| formula | space group | system | method | result |
|---|---|---|---|---|
| Zr₂InN MAX phase | - | +1% uniaxial strain along [0001], other dimensions held | hybrid DFT (HSE06) | density of states N(E) averaged over approximately EF ± 0.2 eV 0.343 states/eV per atom; E_strain 1.228 meV/atom; stress along the uniaxial loading direction (positive for tension) 2.183 GPa |
| CeNF | R-3m | on the lattice of ThNF | r2SCAN+D3(BJ) | harmonic mean of the directional hole effective masses 1.551 mₑ |
| Hf₂W₇ intermetallic | P3̄m1 | - | PET-OMat-S (machine-learned potential) | V/N 17 A^3/atom |
| potassium ruthenium fluoride KRuF₆ | R3̄ | - | hybrid DFT (HSE06) | onset energy of strong light absorption (abs. coeff. 10/μm) 5.731 eV; optical reflectance for 589 nm light 5.199 %; n at 589 nm 1.591; k (589 nm) 0.000; n at 193 nm 1.660; k (193 nm) 1.343 |